Simulation summary

We ran PBEsol + Boltzmann transport with a constant mean free path on CsC8 (P6/mmm) (r2SCAN structure) (remark: not checked against measurements) and found that its three-axis average of the transverse orbital MR at a field-mean free path product of 100 T nm is 0.70 %, its three-axis average of the transverse orbital MR at a field-mean free path product of 1000 T nm is 30 %, its orbital Δρ∥/ρ0 averaged over three axes at Bℓ = 100 T·nm is 0.61 % and its orbital Δρ∥/ρ0 averaged over three axes at Bℓ = 1000 T·nm is 16 %.

We ran LAK + Boltzmann transport with a constant mean free path on Y4PdGa12 (Im-3m) (r²SCAN geometry) (remark: not checked against measurements) and found that its three-axis average of the transverse orbital MR at a field-mean free path product of 100 T nm is 7.9 %, its three-axis average of the transverse orbital MR at a field-mean free path product of 1000 T nm is 220 %, its orbital Δρ∥/ρ0 averaged over three axes at Bℓ = 100 T·nm is 4.9 % and its orbital Δρ∥/ρ0 averaged over three axes at Bℓ = 1000 T·nm is 39 %.

We ran PBEsol + Boltzmann transport with a constant mean free path on Y2Ir3Si5 (Ibam) (after r2SCAN structural relaxation, unit cell with c < a < b) (remark: not checked against measurements) and found that its three-axis average of the transverse orbital MR at a field-mean free path product of 100 T nm is 4.2 %, its three-axis average of the transverse orbital MR at a field-mean free path product of 1000 T nm is 88 %, its orbital Δρ∥/ρ0 averaged over three axes at Bℓ = 100 T·nm is 2.2 % and its orbital Δρ∥/ρ0 averaged over three axes at Bℓ = 1000 T·nm is 30 %.

We ran r2SCAN + Boltzmann transport with a constant mean free path on Hf2Al3 (Fdd2) (after r2SCAN structural relaxation, unit cell with c < a < b) (remark: not checked against measurements) and found that its three-axis average of the transverse orbital MR at a field-mean free path product of 100 T nm is 1.6 %, its three-axis average of the transverse orbital MR at a field-mean free path product of 1000 T nm is 44 %, its orbital Δρ∥/ρ0 averaged over three axes at Bℓ = 100 T·nm is 0.58 % and its orbital Δρ∥/ρ0 averaged over three axes at Bℓ = 1000 T·nm is 16 %.

When LaOs2B2 (Fddd) (r2SCAN structure, axes a < b < c) is calculated with LAK + Boltzmann transport with a constant mean free path (remark: not checked against measurements), the three-axis average of the transverse orbital MR at a field-mean free path product of 100 T nm is 1.5 %, the three-axis average of the transverse orbital MR at a field-mean free path product of 1000 T nm is 39 %, the orbital Δρ∥/ρ0 averaged over three axes at Bℓ = 100 T·nm is 0.46 % and the orbital Δρ∥/ρ0 averaged over three axes at Bℓ = 1000 T·nm is 9.2 %.

When HfRhGe (Pnma) (r²SCAN geometry, b < a < c setting) is calculated with HSE06 + Boltzmann transport with a constant mean free path (remark: not checked against measurements), the three-axis average of the transverse orbital MR at a field-mean free path product of 100 T nm is 1.1 %, the three-axis average of the transverse orbital MR at a field-mean free path product of 1000 T nm is 29 %, the orbital Δρ∥/ρ0 averaged over three axes at Bℓ = 100 T·nm is 0.40 % and the orbital Δρ∥/ρ0 averaged over three axes at Bℓ = 1000 T·nm is 13 %.

We ran LAK + Boltzmann transport with a constant mean free path on ScAg4 (I4/m) (r²SCAN geometry) (remark: not checked against measurements) and found that its three-axis average of the transverse orbital MR at a field-mean free path product of 100 T nm is 1.2 %, its three-axis average of the transverse orbital MR at a field-mean free path product of 1000 T nm is 31 %, its orbital Δρ∥/ρ0 averaged over three axes at Bℓ = 100 T·nm is 0.71 % and its orbital Δρ∥/ρ0 averaged over three axes at Bℓ = 1000 T·nm is 16 %.

When Sc3OsC4 (Immm) (relaxed using the r2SCAN functional, a the shortest axis and c the longest) is calculated with r2SCAN + Boltzmann transport with a constant mean free path (remark: not checked against measurements), the three-axis average of the transverse orbital MR at a field-mean free path product of 100 T nm is 0.64 %, the three-axis average of the transverse orbital MR at a field-mean free path product of 1000 T nm is 33 %, the orbital Δρ∥/ρ0 averaged over three axes at Bℓ = 100 T·nm is 0.17 % and the orbital Δρ∥/ρ0 averaged over three axes at Bℓ = 1000 T·nm is 4.9 %.